DFT results

| formula | space group | case | theory | remark | surface energy γ [J m⁻²] |
|---|---|---|---|---|---|
| MnNiCu2 | I4/mmm | (100) surface, 5.3 Å film | HSE12s | doubtful: it includes the strain energy of another functional's geometry | 1.28 |
| BFe₂Rh₆ | Fm3̄m | (111) surface, film thickness 4.5 Å | PET-OMat-S (machine-learned potential) | - | 1.94 |